Y2Si4CN6 in P21/c
functional: r²SCAN
number of electrons in occupied 4d states per Y atom: 1.3
DOS-weighted average of E − E_VBM over occupied Y 4d states: -2.57 eV
number of electrons in occupied 3p states per Si atom: 1.3
DOS-weighted average of E − E_VBM over occupied Si 3p states: -4.45 eV
number of electrons in occupied 2p states per C atom: 3.9
DOS-weighted average of E − E_VBM over occupied C 2p states: -2.93 eV

Hf3Ga2Al4 in C2/m
functional: r²SCAN
number of electrons in occupied 5d states per Hf atom: 3.2
centroid of the occupied Hf 5d PDOS (E_F = 0): -2.15 eV
number of electrons in occupied 4s states per Ga atom: 1.0
centroid of the occupied Ga 4s PDOS (E_F = 0): -6.96 eV
number of electrons in occupied 4p states per Ga atom: 2.3
centroid of the occupied Ga 4p PDOS (E_F = 0): -3.28 eV

orthorhombic Ba-Ni-Ga compound BaNiGa3 in Cmcm
functional: r²SCAN
number of electrons in occupied 5p states per Ba atom: 5.9
centroid of the occupied Ba 5p PDOS (E_F = 0): -13.09 eV
number of electrons in occupied 3d states per Ni atom: 8.9
centroid of the occupied Ni 3d PDOS (E_F = 0): -1.67 eV
number of electrons in occupied 4s states per Ga atom: 1.3
centroid of the occupied Ga 4s PDOS (E_F = 0): -5.91 eV

monoclinic RuBiSb (ruthenium bismuth antimonide) in P2_1/c
functional: r²SCAN
number of electrons in occupied 5s states per Sb atom: 1.6
DOS-weighted average of E − E_VBM over occupied Sb 5s states: -9.38 eV
number of electrons in occupied 5p states per Sb atom: 3.2
DOS-weighted average of E − E_VBM over occupied Sb 5p states: -3.17 eV

tetragonal ordered W0.2Mo0.8 in I4/m
functional: r²SCAN
number of electrons in occupied 5d states per W atom: 4.8
centroid of the occupied W 5d PDOS (E_F = 0): -3.10 eV
number of electrons in occupied 4d states per Mo atom: 5.2
centroid of the occupied Mo 4d PDOS (E_F = 0): -3.02 eV

monoclinic HfSnF6 (hafnium tin fluoride) in P2/c
functional: r2SCAN+rVV10
number of electrons in occupied 2p states per F atom: 5.6
DOS-weighted average of E − E_VBM over occupied F 2p states: -4.04 eV

monoclinic FeGe2F6 in C2/c
functional: r2SCAN+U+rVV10
number of electrons in occupied 3d states per Fe atom: 6.1
DOS-weighted average of E − E_VBM over occupied Fe 3d states: -3.40 eV
number of electrons in occupied 4s states per Ge atom: 1.6
DOS-weighted average of E − E_VBM over occupied Ge 4s states: -5.68 eV
number of electrons in occupied 4p states per Ge atom: 1.1
DOS-weighted average of E − E_VBM over occupied Ge 4p states: -5.26 eV

Y3Cr8Al28 in C2/m
functional: r²SCAN
number of electrons in occupied 4d states per Y atom: 2.2
centroid of the occupied Y 4d PDOS (E_F = 0): -2.56 eV
number of electrons in occupied 3d states per Cr atom: 5.2
centroid of the occupied Cr 3d PDOS (E_F = 0): -2.29 eV
number of electrons in occupied 3p states per Al atom: 2.2
centroid of the occupied Al 3p PDOS (E_F = 0): -3.98 eV

monoclinic CeAsO3 in P2_1/m
functional: r2SCAN+U
number of electrons in occupied 4p states per As atom: 1.7
DOS-weighted average of E − E_VBM over occupied As 4p states: -5.35 eV
number of electrons in occupied 2p states per O atom: 4.9
DOS-weighted average of E − E_VBM over occupied O 2p states: -4.22 eV

triclinic C8H18BBr2NO2 in P-1
functional: r2SCAN+rVV10
number of electrons in occupied 2p states per O atom: 4.4
DOS-weighted average of E − E_VBM over occupied O 2p states: -3.41 eV
number of electrons in occupied 2p states per N atom: 2.9
DOS-weighted average of E − E_VBM over occupied N 2p states: -5.72 eV
number of electrons in occupied 4p states per Br atom: 5.3
DOS-weighted average of E − E_VBM over occupied Br 4p states: -1.42 eV

tetragonal BaCaSnBr6 (barium calcium tin bromide) in P4_2nm
functional: r2SCAN+rVV10
number of electrons in occupied 5p states per Ba atom: 6.0
DOS-weighted average of E − E_VBM over occupied Ba 5p states: -11.84 eV
number of electrons in occupied 5s states per Sn atom: 2.0
DOS-weighted average of E − E_VBM over occupied Sn 5s states: -4.65 eV
number of electrons in occupied 5p states per Sn atom: 1.4
number of electrons in occupied 4p states per Br atom: 5.6

tetragonal NaCeTiO4 (sodium cerium titanium oxide) in P4/nmm
functional: r2SCAN+U
number of electrons in occupied 2p states per O atom: 4.9
DOS-weighted average of E − E_VBM over occupied O 2p states: -4.76 eV

triclinic CoAm2(SO4)2(TeO3)2 in P-1
functional: r2SCAN+U
number of electrons in occupied 3d states per Co atom: 7.2
DOS-weighted average of E − E_VBM over occupied Co 3d states: -3.21 eV
number of electrons in occupied 6d states per Am atom: 1.1
DOS-weighted average of E − E_VBM over occupied Am 6d states: -5.14 eV
number of electrons in occupied 5f states per Am atom: 6.2
DOS-weighted average of E − E_VBM over occupied Am 5f states: -0.58 eV

tetragonal Ni6SiSe2 in I4mm
functional: r²SCAN
number of electrons in occupied 3d states per Ni atom: 8.9
centroid of the occupied Ni 3d PDOS (E_F = 0): -2.20 eV
number of electrons in occupied 3p states per Si atom: 3.1
centroid of the occupied Si 3p PDOS (E_F = 0): -5.22 eV
number of electrons in occupied 4p states per Se atom: 4.5
centroid of the occupied Se 4p PDOS (E_F = 0): -5.21 eV

tetragonal Tl4InF5 (thallium indium fluoride) in I4
functional: r²SCAN
number of electrons in occupied 6s states per Tl atom: 1.7
DOS-weighted average of E − E_VBM over occupied Tl 6s states: -4.55 eV
number of electrons in occupied 6p states per Tl atom: 0.7
DOS-weighted average of E − E_VBM over occupied Tl 6p states: -4.34 eV
number of electrons in occupied 5s states per In atom: 1.2
DOS-weighted average of E − E_VBM over occupied In 5s states: -2.73 eV

monoclinic Mg-Cu-Zn compound Mg2Cu4Zn3 in C2/m
functional: r²SCAN
number of electrons in occupied 3d states per Cu atom: 9.8
centroid of the occupied Cu 3d PDOS (E_F = 0): -3.25 eV
number of electrons in occupied 3d states per Zn atom: 10
centroid of the occupied Zn 3d PDOS (E_F = 0): -7.73 eV